At the r²SCAN level, PdZrSe₂ (#156) shows a density of 6.64 g/cm³, an energy above competing phases of 145 meV/atom and a cohesive energy of 4.77 eV/atom.
At the HSE level, Pr4Sc3Rh5O18 (P21) (remark: 4f levels left out) shows a theoretical band gap of 2.5 eV.
At the GGA-PBEsol level, LaRu₂GaGe (#107) shows a resistivity at 300 K of a square wire 8 nm wide of 80.1 μΩ cm.
According to r²SCAN, Li2GeBr4 (Fmm2) has a density of 3.81 g/cm³, an energy above competing phases of 36 meV/atom and a cohesive energy of 2.98 eV/atom.
According to HSE, NbS₂ICl (#2) has a theoretical band gap of 2.2 eV.
At the r²SCAN level, NaNiAsH (#187) shows a volume of 13 Å³ per atom.
At the r²SCAN level, KMn₂SbSe (#107) shows a mean electron effective mass of 1.37 electron masses.
At the r2SCAN+rVV10 level, In₅Sb₄Te (#82) shows a theoretical band gap of 0.0 eV.